1. BaSrPb2Sb2O (Imm2): PBEsol (remark: doubtful: the cell and its end members may not have kept one structure) excess enthalpy over a mechanical mixture of I4mm BaSr3Sb2O and I4mm BaPb3Sb2O -40.15 meV atom⁻¹